Calculated properties

hexafluorobutadiene adsorbed on bare Cu(111) (coverage 1.14 per nm², intact) was studied in vdW-DF2, where its minimum C-Cu distance between adsorbate C and surface Cu equals 2.12 Å.